Simulation summary

1. CdPbS$_{2}$ (cadmium lead sulfide) (space group #123): optB88-vdW cell volume per atom 24.5 Å³ per atom
2. BaRhIrSn2 (space group I-4m2): PET-OMat-S (machine-learned potential) shear modulus (VRH average) 28.27 GPa, polycrystalline Young's modulus (Hill) 72.95 GPa, C$_{11}$ 106.8 GPa, C$_{12}$ 39.08 GPa, C$_{13}$ 43.63 GPa, C$_{33}$ 66.84 GPa
3. Sr$_{4}$Cl$_{3}$FAt$_{4}$ (space group #121): r2SCAN+rVV10+SOC (remark: doubtful) directionally averaged hole effective mass (harmonic mean) 0.640 m0
4. intermetallic FePdPt$_{2}$ (space group #123), uniaxial strain ε = +1.5% along [110]: EAM (force field) cell volume per atom 13.9 Å³ per atom
5. Zr2CSn (space group R-3m): DFT-r2SCAN formation energy -0.86 eV atom⁻¹
6. SrThF$_{6}$ (strontium thorium fluoride) (space group #148): SG4 calculated minimum direct band gap 7.217 eV
7. cubic CaSiO3 perovskite (space group Pm-3m), +2% uniaxial strain along [001]: DSH calculated energy gap 7.12 eV
8. L12 NbCo$_{3}$: DFT-HSE06 cell volume per atom 11.5 Å³ per atom